First-principles data

Q: What does WC give for intermetallic BaAg2Bi2 (No. 11)?
A: The computed band gap is 0.00 eV.

Q: What does MS-B86bl give for the (010) facet of calcium gallium silicide Ca2GaSi (No. 38) (13.2-Å-thick slab) (remark: doubtful: it includes the strain energy of another functional's geometry)?
A: The specific surface energy is 0.94 J m⁻².

Q: What does DFT (r2SCAN) give for a neutral Nb vacancy in NbPtPd4 (Cmmm) (36-atom cell) (remark: doubtful: the average over energy may be far from the value at the Fermi level itself, and can even change the other way)?
A: The density of states N(E) averaged over approximately E_F ± 0.4 eV is 0.705 states/eV per atom.

Q: What does MEAM (force field) give for intermetallic Ti5Ni7 (No. 164)?
A: The elastic modulus C44 is 37.39 GPa, the Voigt-Reuss-Hill Poisson ratio ν_VRH is 0.344, the polycrystalline longitudinal sound velocity is 5.733 km s⁻¹, the transverse sound velocity v_t of the polycrystalline aggregate is 2.798 km s⁻¹ and the Debye temperature (elastic) is 398.1 K.